We ran r²SCAN on the neutral lithium interstitial in hercynite (iron aluminate) (28-atom supercell, referenced to the pure elements) (remark: doubtful: it includes the strain energy of another functional's geometry) and found that its formation energy E<sub>f</sub> is 1.04 eV.